rhombohedral Cs$_4$CeY$_3$Se$_8$ (space group R-3m, #166)
functional: r2SCAN+rVV10
main component V$_{zz}$ of the EFG tensor at Y: 1.71 ×10²¹ V/m²
EFG asymmetry parameter η at the Y site: 0.26

rhombohedral K$_3$Cu(CN)$_4$ (space group R3c, #161)
functional: r2SCAN
average QTAIM charge of K: 0.88 e
average QTAIM charge of Cu: 0.68 e
average QTAIM charge of C: 0.72 e
average QTAIM charge of N: -1.55 e

C12H16N4NiO4S (space group C2/c)
functional: r2SCAN+rVV10 shifted to the HSE06 gap
direct optical absorption onset E$_{onset}$ at 1 μm⁻¹: 5.17 eV
computed absorption onset relative to the band gap: 0.46 eV
direct optical absorption onset E$_{onset}$ at 10 μm⁻¹: 5.42 eV
absorption coefficient at 589 nm from direct transitions: 0.00 per μm
η$_{max}$ of an ideal 0.5 μm thick solar cell (direct transitions only): 0.0 %

tetragonal Sc$_4$Pd$_{15}$Bi (space group P4/mmm, #123)
functional: r2SCAN
reflectance at a wavelength of 450 nm: 67 %
reflectance at a wavelength of 550 nm: 57 %
reflectance at a wavelength of 633 nm: 53 %
reflectance at a wavelength of 650 nm: 52 %

tetragonal Pd$_4$PtSb$_2$ (space group P4/mmm, #123)
functional: r2SCAN
interband contribution to ε$_2$ at 0.5 eV: 52
interband contribution to ε$_2$ at 0.75 eV: 26
interband contribution to ε$_2$ at 1 eV: 20
interband contribution to ε$_2$ at 1.25 eV: 21
interband contribution to ε$_2$ at 1.5 eV: 22
interband contribution to ε$_2$ at 2 eV: 23

triclinic C$_{14}$H$_{14}$BrNO (space group P-1, #2)
functional: r2SCAN+rVV10
energy separation between the two highest valence bands: 0.10 eV

rhombohedral Na$_2$LiVCl$_6$ (space group R3, #146)
functional: r2SCAN+U
vanadium site moment: 1.76 μ_B

rhombohedral TlTmIn$_2$Cl$_6$ (space group R-3, #148)
functional: r2SCAN+rVV10 shifted to the HSE06 gap
n(0): 1.97
high-frequency dielectric constant: 3.89
optical constant n at 589 nm: 2.05
birefringence in the long-wavelength limit: 0.019
optical birefringence at 589 nm: 0.035
ν$_d$: 18

monoclinic Ba$_3$Sn$_2$S$_7$ (space group P2$_1$/c, #14)
functional: r2SCAN+rVV10
Bader volume averaged over Ba sites: 27.3 Å³
Bader volume averaged over Sn sites: 17.5 Å³
Bader volume averaged over S sites: 32.6 Å³

monoclinic In$_2$Ga$_3$Sn (space group C2/c, #15)
functional: r2SCAN
mass per unit volume: 6.79 g/cm^3

monoclinic Sr$_8$Ga$_2$Al (space group C2/m, #12)
functional: r2SCAN
Ga 4s PDOS per atom integrated over occupied states: 1.7
normalized first moment of the occupied Ga 4s projected density of states about E$_F$: -5.55 eV
Ga 4p PDOS per atom integrated over occupied states: 3.7
normalized first moment of the occupied Ga 4p projected density of states about E$_F$: -0.89 eV
Al 3p PDOS per atom integrated over occupied states: 3.5
normalized first moment of the occupied Al 3p projected density of states about E$_F$: -0.90 eV

BaPd2Ge3 (space group Cmcm)
functional: r2SCAN
Bader volume averaged over Ba sites: 25.7 Å³
Bader volume averaged over Pd sites: 21.3 Å³
Bader volume averaged over Ge sites: 20.9 Å³

monoclinic AgVTe$_4$ (space group C2/m, #12)
functional: r2SCAN+rVV10
free-carrier plasma frequency: 1.68 eV
v$_F$,rms: 3.84 ×10⁵ m/s
figure of merit ρ$_{0λ}$: 76.4 ×10⁻¹⁶ Ω m²
lowest plasma frequency ω$_p$: 0.95 eV
max. plasma freq.: 1.98 eV
best-axis ρλ: 55.2 ×10⁻¹⁶ Ω m²

monoclinic Ca$_3$Ag$_4$Si$_2$ (space group C2/m, #12)
functional: r2SCAN
remark: metallic, and in good metals electrons carry most of the heat
ratio of bulk modulus to shear modulus: 2.43
speed of sound (longitudinal): 3.85 km/s
v$_t$: 1.98 km/s
average acoustic velocity: 2.22 km/s
Θ$_D$: 234 K
κ$_L$,min: 0.54 W/(m K)

orthorhombic Ti$_3$Zn (space group Pmmn, #59)
functional: r2SCAN
volume: 16.2 Å^3/atom

orthorhombic Sc$_8$RuSn$_2$ (space group Immm, #71)
functional: r2SCAN
elastic stiffness C44: 34.8 GPa
elastic stiffness C55: 47.9 GPa
elastic stiffness C66: 39.1 GPa